Relaxed structures from a DFT study of SiHI2 adsorbed on Ni/Si-terminated NiSi(010) (axes b < a < c)

They can include metastable forms and reference structures, such as a clean host or a free molecule. Learned potentials proposed many of the starting structures, and made any amorphous part.

A slab (HI2Ni40Si41), relaxed in rev-vdW-DF2 with the first 32 atoms held:
84
Lattice="11.2008 0 0 -5.6004 10.3126 0 0 0 22.5" pbc="T T F"
Ni 1.742 0.04 6
Ni 7.342 0.04 6
Si -0.473 0.931 6
Si 5.128 0.931 6
Ni 1.058 2.618 6
Ni 6.659 2.618 6
Si 3.273 3.509 6
Si 8.873 3.509 6
Ni 1.742 5.196 6
Ni 7.343 5.196 6
Si -0.473 6.087 6
Si 5.128 6.087 6
Ni 1.058 7.774 6
Ni 6.659 7.774 6
Si -2.328 8.666 6
Si 3.273 8.666 6
Si 2.328 1.647 7.682
Si 7.928 1.647 7.682
Ni -1.058 2.538 7.682
Ni 4.542 2.538 7.682
Si 0.473 4.225 7.682
Si 6.073 4.225 7.682
Ni -1.742 5.117 7.682
Ni 3.858 5.117 7.682
Si -3.273 6.803 7.682
Si 2.328 6.803 7.682
Ni -1.058 7.695 7.682
Ni 4.542 7.695 7.682
Si 0.473 9.382 7.682
Si 6.073 9.382 7.682
Ni -1.742 10.273 7.682
Ni 3.858 10.273 7.682
Ni 1.766 0.042 9.338
Si -0.42 0.929 9.28
Ni 1.055 2.648 9.289
Ni 6.639 2.623 9.342
Si 8.844 3.532 9.323
Si -2.334 8.661 9.339
Si 3.226 8.671 9.318
Ni 7.313 0.059 9.421
Si 5.121 0.923 9.375
Si 3.28 3.525 9.361
Ni 1.751 5.22 9.403
Ni 7.341 5.203 9.359
Si 5.147 6.046 9.372
Si -0.47 6.11 9.351
Ni 1.049 7.799 9.376
Ni 6.675 7.769 9.409
Ni -1.058 2.523 10.891
Ni 4.55 7.713 10.928
Ni 3.888 10.307 10.904
Si 2.263 1.668 10.976
Si 7.949 1.73 11.037
Ni 4.5 2.485 11.024
Si 0.472 4.164 11.006
Ni -1.722 5.125 11.043
Ni -1.08 7.72 11.038
Si 6.059 9.448 11.004
Ni -1.759 10.273 11.044
Si 6.119 4.103 11.095
Ni 3.911 5.065 11.103
Si -3.278 6.738 11.098
Si 2.392 6.824 11.058
Si 0.411 9.44 11.124
Ni 7.519 0.063 12.504
Ni 1.767 5.192 12.517
Si -0.271 6.1 12.529
Ni 6.595 7.853 12.504
Ni 1.776 0.136 12.628
Ni 0.954 2.618 12.586
Si 5.236 6.106 12.599
Ni 1.167 7.883 12.617
Si 10.734 0.832 12.675
Si 3.142 3.424 12.739
Si 9.052 3.473 12.677
Ni 7.367 5.147 12.682
Si -2.485 8.633 12.66
Si 3.385 8.686 12.674
Ni 6.917 2.62 12.84
Si 3.898 1.187 13.091
Si 6.049 0.809 13.975
I -1.182 7.973 14.845
I 6.264 3.972 14.903
H 6.138 0.591 15.46
